DFT results

rutile GeO2, aluminum atom occupying a germanium lattice site next to an aluminum atom occupying a germanium lattice site (Al_Ge–Al_Ge), charge 0, spin 1, about Cs symmetry, nucleus: O with 1 Ge at 1.97 Å and 2 Al at 1.98 to 2.02 Å, with the most spin
functional: r2SCAN on HSE06 geometries
¹⁷O quadrupolar coupling constant C_Q: -10.1 MHz
site spin magnetisation (Voronoi-cell integration): 0.722 electrons

[Hf(H2P2O7)(OH)2(H2O)4](aq), capped trigonal prismatic, singlet, ligand bound by 1 phosphoryl O, protonated at phosphoryl O ×2; ligand, in any protonation state: pyrophosphate
functional: B3LYP-D4/C-PCM with no outer waters
O–H bond length of the H with the most positive partial charge: 0.972 angstrom
zero-point energy: 467.3 kJ/mol
Hf coordination number: 7

an extra Mo atom in amorphous Zn2SiO4, charge 0, mean over cells
functional: PBEsol on r2SCAN geometries
remark: not checked against measurements; a learned potential made the glass; charge or spin leaves the guest in some cells; an electronic state is unsure; a saddle is unconfirmed; a lower path may be missing
energy barrier to migrate 10 Å from the most stable site: 2.87 eV

wurtzite ZnO in P63mc, Re on Zn's site, in its lowest form at each charge
functional: HSE06
remark: not checked against measurements
(3+/2+) triple donor level above the valence band: 2.02 eV
pressure dependence of the (+3/+2) level above E_V, d(E_T − E_V)/dP: -37 meV/GPa
rate of change with pressure of E_C − E_T for the (+3/+2) level: 53 meV/GPa